4H-SiC in P63mc, Ti on Si's site, 4H polytype, quasi-cubic (k) Si site, neutral, averaged over directions by HSE06 (partly with r2SCAN force constants) + T-matrix and Boltzmann transport (remark: the same calculation in r2SCAN missed its lab check; from a small supercell, whose images affect the defect strongly) → lattice thermal conductivity (LTC) with 1 × 10^17 defects/cm^3 at T = 300 K 471 W/m·K, lattice thermal conductivity κ_L (300 K, 1e18 defects/cm³) 462 W/m·K, lattice thermal conductivity at 300 K for a defect concentration of 1 × 10¹⁹ cm⁻³ 405 W/m·K, lattice contribution to the thermal conductivity at 300 K with 1 × 10²⁰ defects per cm³ 252 W/m·K, 300 K lattice thermal conductivity at a defect density of 1E21 cm-3 112 W/m·K